First-principles data

C₆H₄BrNO (P2₁) by DFT-LDA -> computed band gap Eg 0.6 eV
STaTe₃Ti (P3m1), constrained to the ZrTaSTe₃ lattice by rVV10 -> computed band gap Eg 0.0 eV
rhombohedral AlBiO₃ by HSE06 hybrid DFT -> computed band gap Eg 4.2 eV
Ag₃Al₃Ti₂ (Pmmm) by DFT-LDA -> computed band gap Eg 0.0 eV
CdZn3S2Te2 (R3m) by DFT (PBEsol) -> computed band gap Eg 0.0 eV
Ni₉TiYZr (R3m), +2% biaxial strain in (0001), no Poisson relaxation by HISS -> computed band gap Eg 0.0 eV
BaLaNbO₆Zn (P1), uniaxial [001] strain of -3% by r2SCAN meta-GGA -> computed band gap Eg 3.6 eV
Ir₃PtSi₄Zr₂ (P-4m2) by HISS+SOC -> computed band gap Eg 0.0 eV
InTe₄Ti₂ (P2/m) by HSE06 hybrid DFT -> computed band gap Eg 0.0 eV
C₁₂H₁₆Cl₄N₂O₆Pt (P-1), at 2 GPa by EV93 -> computed band gap Eg 1.4 eV
C₂₀H₂₈Br₂O₄ (P2₁/c) by r2SCAN meta-GGA -> computed band gap Eg 4.2 eV
S₄Se₂TaTi₂ (P3m1) by HSE06+D3(BJ) -> computed band gap Eg 0.0 eV